Computed values

ordered Hf0.5Ti0.5Ge0.25Si1.75 (C2, No. 5), neutral silicon-site vacancy (next to 1 Ge, 3 Hf, 4 Si and 2 Ti), 24-site supercell, all Δμ = 0 relative to the elemental phases
functional: HSE06 hybrid DFT
remark: doubtful: it includes the strain energy of another functional's geometry
defect formation energy: 2.50 eV